formula & space group & case & theory & remark & highest transition-state energy, with the substitutional dopant as the zero of energy [eV] \\
\hline
Ti & P6$_3$/mmc & interstitial iridium (Ir$_{i}$) diffusion & optB86b-vdW on r2SCAN geometries & the same calculation in r2SCAN missed its lab check & 1.83 \\